DFT results

## InGaZnO4 [P2/m], Ga on In's site, with its cations ordered, in its lowest form at each charge
HSE06 results
remark: not checked against measurements
lowest principal value of the elastic dipole (positive if it expands the crystal) (charge 0): -11.2 eV
middle principal value of the elastic dipole (positive if it expands the crystal) (charge 0): -10.4 eV
highest principal value of the elastic dipole (positive if it expands the crystal) (charge 0): -4.1 eV

## β-trisilicon tetranitride, Si-site Cd, ground-state configuration in each charge state
HSE06 results
remark: the supercell may bias an open shell's anisotropy; not checked against measurements
lowest principal value of the elastic dipole (positive if it expands the crystal) (charge -1, Fermi level at the valence band top): 19.2 eV
middle principal value of the elastic dipole (positive if it expands the crystal) (charge -1, Fermi level at the valence band top): 25.7 eV
highest principal value of the elastic dipole (positive if it expands the crystal) (charge -1, Fermi level at the valence band top): 30.3 eV

## monoclinic hafnium(IV) oxide [No. 14], Mg–N defect pair (Mg(Hf)–N(O)), ground-state configuration in each charge state
DD-r2SCAN results
remark: the supercell may bias an open shell's anisotropy; not checked against measurements
lowest principal value of the elastic dipole (positive if it expands the crystal) (charge 0): -4.1 eV
middle principal value of the elastic dipole (positive if it expands the crystal) (charge 0): 1.2 eV
highest principal value of the elastic dipole (positive if it expands the crystal) (charge 0): 6.4 eV

## 4H-carborundum, F–O defect pair (Fᵢ–Oᵢ), ground-state configuration in each charge state
r²SCAN results
remark: not checked against measurements
lowest principal value of the elastic dipole (positive if it expands the crystal) (charge -1, Fermi level at the valence band top): 10.1 eV
middle principal value of the elastic dipole (positive if it expands the crystal) (charge -1, Fermi level at the valence band top): 15.1 eV
highest principal value of the elastic dipole (positive if it expands the crystal) (charge -1, Fermi level at the valence band top): 45.3 eV

## α-aluminum(III) oxide, interstitial N, ground-state configuration in each charge state
DD-r2SCAN results
remark: the supercell may bias an open shell's anisotropy; not checked against measurements
lowest principal value of the elastic dipole (positive if it expands the crystal) (charge 0): 12.4 eV
middle principal value of the elastic dipole (positive if it expands the crystal) (charge 0): 12.9 eV
highest principal value of the elastic dipole (positive if it expands the crystal) (charge 0): 23.2 eV

## gallium mononitride, interstitial Rh, ground-state configuration in each charge state
r²SCAN results
remark: not checked against measurements
lowest principal value of the elastic dipole (positive if it expands the crystal) (charge +1, Fermi level at the valence band top): 15.7 eV
middle principal value of the elastic dipole (positive if it expands the crystal) (charge +1, Fermi level at the valence band top): 24.0 eV
highest principal value of the elastic dipole (positive if it expands the crystal) (charge +1, Fermi level at the valence band top): 24.0 eV

## elemental silicon, B–Te defect pair (B(Si)–Te(Si)), ground-state configuration in each charge state
r²SCAN results
lowest principal value of the elastic dipole (positive if it expands the crystal) (charge 0): -3.4 eV
middle principal value of the elastic dipole (positive if it expands the crystal) (charge 0): -3.4 eV
highest principal value of the elastic dipole (positive if it expands the crystal) (charge 0): -1.3 eV

## zinc-blende GaP [F-43m], O on P's site next to interstitial H, in its lowest form at each charge
r²SCAN results
remark: not checked against measurements
lowest principal value of the elastic dipole (positive if it expands the crystal) (charge 0): -10.4 eV
middle principal value of the elastic dipole (positive if it expands the crystal) (charge 0): -10.4 eV
highest principal value of the elastic dipole (positive if it expands the crystal) (charge 0): 8.8 eV

## alpha-quartz silicon(IV) oxide [No. 154], O-site F, ground-state configuration in each charge state
HSE06 results
remark: not checked against measurements
lowest principal value of the elastic dipole (positive if it expands the crystal) (charge -1, Fermi level at the valence band top): -3.6 eV
middle principal value of the elastic dipole (positive if it expands the crystal) (charge -1, Fermi level at the valence band top): -0.9 eV
highest principal value of the elastic dipole (positive if it expands the crystal) (charge -1, Fermi level at the valence band top): 2.9 eV

## Si2N2O [Cmc21], C on N's site, in its lowest form at each charge
HSE06 results
remark: the supercell may bias an open shell's anisotropy; not checked against measurements
lowest principal value of the elastic dipole (positive if it expands the crystal) (charge 0): 2.5 eV
middle principal value of the elastic dipole (positive if it expands the crystal) (charge 0): 5.0 eV
highest principal value of the elastic dipole (positive if it expands the crystal) (charge 0): 6.6 eV

## beta-gallium sesquioxide [No. 12], C–N defect pair (C(O)–N(O)), ground-state configuration in each charge state
r²SCAN results
remark: not checked against measurements
lowest principal value of the elastic dipole (positive if it expands the crystal) (charge +1, Fermi level at the valence band top): -1.1 eV
middle principal value of the elastic dipole (positive if it expands the crystal) (charge +1, Fermi level at the valence band top): 9.9 eV
highest principal value of the elastic dipole (positive if it expands the crystal) (charge +1, Fermi level at the valence band top): 14.7 eV

## tetragonal moly disilicide, Si-site Al
RPBE results
remark: not checked against measurements
lowest principal value of the elastic dipole (positive if it expands the crystal): 0.7 eV
middle principal value of the elastic dipole (positive if it expands the crystal): 0.7 eV
highest principal value of the elastic dipole (positive if it expands the crystal): 7.2 eV